## 1:2 ordered perovskite Ba3MgTa2O9, substitutional Tb on the Ba site (Tb_Ba), 1a site at x = 0, y = 0, z = 0, growth conditions giving the lowest defect formation energy
r2SCAN with HSE06 band edges results
remark: further charges may be stable
defect formation energy at mid-gap: -0.31 eV